Calculated properties

| Crystal | Case | Method | Remark | Spin-up minus spin-down p occupation in the atom's PAW sphere [electrons] |
|---|---|---|---|---|
| α-Al2O3 | oxygen-oxygen pair (O_{i}–O_{i}), charge +1, spin 1/2, about C1 symmetry, nucleus: O with 1 O at 1.33 Å and 1 Al at 1.77 Å, part of the defect and with the most spin | HSE06 | - | 0.487 |
| alpha-quartz SiO2 | carbon-phosphorus pair (C_{Si}–P_{Si}), charge 0, spin 1/2, about C1 symmetry, nucleus: O with 2 Si at 1.60 Å, 2.89 Å from the atom with the most spin | HSE06 | this charge is never the stable one | 0.010 |